Task: estimate the r²SCAN result for Li$_{4}$Au$_{2}$CdAl (P$\bar{4}$m2).
Answer: ρλ along the worst axis 13.4 ×10⁻¹⁶ Ω m²